Calculated properties

SiO2(101) (α-cristobalite, 4.9 single silanols/nm²), band of the bend of CH bonded to two C and Hf (mixed with the C-C stretch of CH bonded to two C and Hf; the highest in wavenumber of 6 such; 4 modes per cell) at the reacting site after the step O-H* + HfCp2Me2 → O-Hf(C5H5)2Me* + CH4, in-plane cell area of 1.6 nm² / DFT-PBEsol (remark: not checked against measurements; the product may have lower forms; rough, from few k-points) / integrated IR absorption intensity per cell, summed over both in-plane polarisations: 11 km/mol